Simulation summary

[DFT-HSE06] tetragonal K₂SCl₄Br₂ [I4/m], (1 0 1) surface plane, 5.7 Å film: E_surf = 0.1 J/m^2
[DFT-HSE06] tetragonal LaY₅Al₄ [P4/mmm], (1 1 0) surface plane, 10.0 Å film (remark: doubtful: it includes the strain energy of another functional's geometry): E_surf = 1.1 J/m^2
[SevenNet-l3i5+D3(BJ) (machine-learned potential)] tetragonal Zr₂TiO₆ [P4₂/mnm], (1 0 1) surface plane, 8.5 Å film: E_surf = 1.2 J/m^2
[HSE03+SOC] Rh2Pt [P-3m1], (0001) surface, 13.2 Å film (remark: doubtful: it includes the strain energy of another functional's geometry): E_surf = 2.4 J/m^2
[DFT-r2SCAN] SrPtAl2Si [I4mm], (100) surface, 10.5 Å film: E_surf = 1.2 J/m^2
[HSEsol+SOC] tetragonal CaPd₂GeSi [I4mm], (1 0 0) surface plane, 6.3 Å film (remark: doubtful: it includes the strain energy of another functional's geometry): E_surf = 1.2 J/m^2
[DFT (LDA)] tetragonal Zr₃Fe₂Ir [P4/mmm], (1 1 0) surface plane, 6.8 Å film (remark: doubtful: it includes the strain energy of another functional's geometry): E_surf = 2.5 J/m^2
[DFT-PBEsol] Cu2CdIn2Se5 [Cm], (010) surface, 6.2 Å film: E_surf = 0.5 J/m^2